## Ca5Pb3Zr8O24 [Pmc2_1]
r²SCAN results
density: 6.01 g/cm³
energy above competing phases: 23 meV/atom
cohesive energy: 6.57 eV/atom

## Zr4C3Cl2 [P-3m1]
r²SCAN results
density: 5.34 g/cm³
cohesive energy: 6.73 eV/atom
states at Fermi level: 0.171 per eV per atom

## BaAlSi [P4/nmm]
rev-vdW-DF2 results
density: 4.12 g/cm³
energy above competing phases: 91 meV/atom
states at Fermi level: 0.86 per eV per atom

## LiAl5S8 [Pmma]
r²SCAN results
density: 2.62 g/cm³
energy above competing phases: -3 meV/atom
cohesive energy: 4.40 eV/atom
expt.: Li0.5Al2.5S4 (alloy, spinel, Fd-3m): density 2.65 g/cm³ (X-ray density)